First-principles data

formula & case & theory & remark & result \\
\hline
amorphous InGaZnO4 of low density (5.24 g/cm³) & Zn atom (bonded to 4 O at 1.92 to 2.09 Å), defect-free, quenched sample 4 & HSE06 on r²SCAN geometries & such values missed their lab check; a learned potential made the glass & quadrupole coupling C_Q of ⁶⁷Zn 19.5 MHz \\
amorphous Ga-Zn oxide (Ga:Zn = 1:5) & Zn atom (bonded to 4 O at 1.89 to 2.20 Å), defect-free, quenched sample 2 & r²SCAN with semicore states & such values missed their lab check; a learned potential made the glass & quadrupole coupling C_Q of ⁶⁷Zn 22.0 MHz \\
a-InGaZnO (In:Ga:Zn = 1:1:4) & Zn atom (bonded to 4 O at 1.93 to 2.00 Å), pristine, quenched model 4 & r²SCAN with semicore states & such values missed their lab check; a learned potential made the glass; the sign means little, as η is near 1 & quadrupole coupling C_Q of ⁶⁷Zn -9.9 MHz \\
amorphous InZnO_x (In/Zn = 1/5) & Zn atom (bonded to 4 O at 1.93 to 2.00 Å) (the lower in coupling of 2 such), pristine, quenched model 2 & HSE06 on r²SCAN geometries & such values missed their lab check; a learned potential made the glass & quadrupole coupling C_Q of ⁶⁷Zn -8.6 MHz \\
amorphous Ga-Zn oxide (Ga:Zn = 1:1) & Zn atom (bonded to 4 O; 3.12 Å from the defect) at interstitial H (charge -1; as a hydroxyl; nearest metals Ga at 2.5 Å, Ga at 2.5 Å, Zn at 2.5 Å, Zn at 2.6 Å and Zn at 2.8 Å) & HSE06 on r²SCAN geometries & such values missed their lab check; a learned potential made the glass; metals trap two of the electrons, and in HSE06 such forms are almost never as stable as charge +1 & quadrupole coupling C_Q of ⁶⁷Zn -13.7 MHz \\
a-InGaZnO (In:Ga:Zn = 1:1:2) & Zn atom (bonded to 4 O at 1.93 to 2.04 Å) (the lower in coupling of 2 such), pristine, quenched model 4 & r²SCAN with semicore states & such values missed their lab check; a learned potential made the glass & quadrupole coupling C_Q of ⁶⁷Zn -15.5 MHz \\
amorphous In-Ga-Zn oxide (In:Ga:Zn = 5:1:3) & Zn atom (bonded to 4 O at 1.97 to 2.06 Å), defect-free, quenched sample 3 & LAK on r²SCAN geometries & such values missed their lab check; a learned potential made the glass & quadrupole coupling C_Q of ⁶⁷Zn 11.6 MHz \\
amorphous In-Ga-Zn oxide (In:Ga:Zn = 2:1:3) & Zn atom (bonded to 4 O; 3.51 Å from the defect) at an O vacancy (charge +2; the missing O was bonded to 1 In, 1 Ga and 2 Zn; nearest metals Zn at 1.8 Å, In at 2.1 Å, Zn at 2.5 Å, Ga at 2.7 Å and Zn at 3.1 Å) & DFT-r2SCAN & such values missed their lab check; a learned potential made the glass; includes a lasting rearrangement of the glass & quadrupole coupling C_Q of ⁶⁷Zn 31.0 MHz; field-gradient asymmetry η 0.81 \\
a-InGaZnO (In:Ga:Zn = 2:1:1) & Zn atom (bonded to 4 O; 2.33 Å from the defect) at interstitial H (charge -1; as a hydroxyl; nearest metals Zn at 2.3 Å, In at 2.6 Å, In at 2.7 Å, In at 3.0 Å and In at 3.0 Å) & LAK on r²SCAN geometries & such values missed their lab check; a learned potential made the glass; it may ionize in a larger cell; metals trap two of the electrons, and in HSE06 such forms are almost never as stable as charge +1 & quadrupole coupling C_Q of ⁶⁷Zn -13.7 MHz \\
amorphous InZnO_x (In/Zn = 1/2) & Zn atom (bonded to 3 O; 3.35 Å from the defect) at interstitial H (charge +1; as a hydroxyl; nearest metals Zn at 2.4 Å, Zn at 2.6 Å, Zn at 2.6 Å, In at 2.7 Å and In at 2.8 Å) & LAK on r²SCAN geometries & such values missed their lab check; a learned potential made the glass & quadrupole coupling C_Q of ⁶⁷Zn 54.1 MHz \\
a-InGaZnO (In:Ga:Zn = 3:1:2) & Zn atom (bonded to 4 O; to 5 O without the defect; 2.52 Å from the defect) at interstitial H (charge +1; as a hydroxyl; nearest metals In at 2.5 Å, Zn at 2.5 Å, Zn at 2.5 Å, Ga at 2.7 Å and Ga at 3.0 Å) & HSE06 on r²SCAN geometries & such values missed their lab check; a learned potential made the glass & quadrupole coupling C_Q of ⁶⁷Zn 15.8 MHz \\
amorphous In-Ga-Zn oxide (In:Ga:Zn = 2:2:1) & Zn atom (bonded to 4 O; 3.60 Å from the defect) at interstitial H (charge -1; as H on metal; nearest metals In at 1.7 Å, Ga at 2.5 Å, Ga at 2.6 Å, Zn at 3.2 Å and Ga at 3.3 Å) & DFT-r2SCAN & such values missed their lab check; a learned potential made the glass; usually not the lowest form at this charge; includes a lasting rearrangement of the glass & quadrupole coupling C_Q of ⁶⁷Zn -14.2 MHz; field-gradient asymmetry η 0.66 \\
amorphous In-Ga-Zn oxide (In:Ga:Zn = 2:1:2) & Zn atom (bonded to 4 O; 3.50 Å from the defect) at interstitial H (charge -1; as H on metal; nearest metals In at 1.9 Å, In at 2.0 Å, Zn at 3.1 Å, Zn at 3.3 Å and Zn at 3.5 Å) & LAK on r²SCAN geometries & such values missed their lab check; a learned potential made the glass; usually not the lowest form at this charge; includes a lasting rearrangement of the glass & quadrupole coupling C_Q of ⁶⁷Zn -22.8 MHz \\
a-InGaZnO (In:Ga:Zn = 4:2:3) & Zn atom (bonded to 4 O; 3.27 Å from the defect) at interstitial H (charge -1; as H on metal; nearest metals Zn at 1.8 Å, In at 1.9 Å, Zn at 3.0 Å, Zn at 3.1 Å and In at 3.2 Å) & DFT-r2SCAN & such values missed their lab check; a learned potential made the glass; usually not the lowest form at this charge & quadrupole coupling C_Q of ⁶⁷Zn -14.6 MHz; field-gradient asymmetry η 0.28 \\
amorphous GaZnO_x (Ga/Zn = 1/2) & Zn atom (bonded to 4 O; 2.51 Å from the defect) at interstitial H (charge -1; as a hydroxyl; nearest metals Zn at 2.4 Å, Ga at 2.5 Å, Zn at 2.5 Å, Zn at 2.5 Å and Ga at 3.0 Å) & LAK on r²SCAN geometries & such values missed their lab check; a learned potential made the glass; metals trap two of the electrons, and in HSE06 such forms are almost never as stable as charge +1 & quadrupole coupling C_Q of ⁶⁷Zn -15.9 MHz \\
amorphous InZnO_x (In/Zn = 1/3) & Zn atom (bonded to 4 O at 1.93 to 2.02 Å), pristine, quenched model 3 & DFT-r2SCAN & such values missed their lab check; a learned potential made the glass; the sign means little, as η is near 1 & quadrupole coupling C_Q of ⁶⁷Zn 14.0 MHz; field-gradient asymmetry η 0.93 \\